bare W(110) versus amorphous Si3N4 with 4.3 NH2 and 4.3 NH per nm², initial uptake of MoOF4 after the inhibitor acetic acid (100 Pa; a full layer wherever it stays), precursor at 10 Pa | transition-state theory on r2SCAN+rVV10 (no better than guessing on published processes) (remark: this method missed its lab check on sticking probabilities; first steps on ideal surfaces, not a film's selectivity; one patch of a glass that a learned potential made; the slab has a lower form; this approach missed its lab check on selectivity; uptake on Si3N4 is rough; uptake on W(110) is rough) | log10 of the uptake rate on W(110) over that on Si3N4 (400 °C): -6.6